First-principles data

formula	space group	case	method	remark	paramagnetic DMFT electronic thermal conductivity at 600 K [W m-1 K-1]
Co-Zn compound CoZn$_{3}$	P6$_{3}$/mmc	double counting: fixed, bands: r2scan, kelvin: 600	r²SCAN+DMFT at 600 K with a fixed double counting	with mostly assumed scattering	52.1
TmCr$_{6}$GaGe$_{5}$ (thulium chromium gallium germanide)	Pm	double counting: fixed, bands: r2scan, kelvin: 600	r²SCAN+DMFT at 600 K with a fixed double counting	with mostly assumed scattering	13.1
Cu3GeO4	R3m	double counting: following, bands: r2scan, kelvin: 600	r²SCAN+DMFT at 600 K	with mostly assumed scattering	1.6
Fe-Ni compound FeNi$_{8}$	I4/mmm	j: 0.2, double counting: fixed, bands: r2scan, kelvin: 600	r²SCAN+DMFT at 600 K with J = 0.2 eV and a fixed double counting	with mostly assumed scattering	48.6
Co-Pt compound Co$_{8}$Pt	I4/mmm	-	r²SCAN+DMFT at 600 K with a fixed double counting	with mostly assumed scattering	56.3
FeZn3	Pm-3m	j: 0.65, double counting: fixed, bands: r2scan, kelvin: 600	r²SCAN+DMFT at 600 K with J = 0.65 eV and a fixed double counting	with mostly assumed scattering	20.2
ordered Ba$_{0.5}$Sr$_{0.5}$VO$_{3}$	P4/mmm	double counting: following, bands: r2scan, kelvin: 600	r²SCAN+DMFT at 600 K	with mostly assumed scattering	14.9
FeNiB2	Pmn21	double counting: fixed, bands: r2scan, kelvin: 600	r²SCAN+DMFT at 600 K with a fixed double counting	with mostly assumed scattering	16.7
ScCoGe (scandium cobalt germanide)	P$\bar{6}$2m	double counting: fixed, bands: r2scan, kelvin: 600	r²SCAN+DMFT at 600 K with a fixed double counting	with mostly assumed scattering	17.7
ThMnFe$_{3}$P$_{12}$ (thorium manganese iron phosphide)	R$\bar{3}$	double counting: fixed, bands: r2scan, kelvin: 600	r²SCAN+DMFT at 600 K with a fixed double counting	with mostly assumed scattering	2.0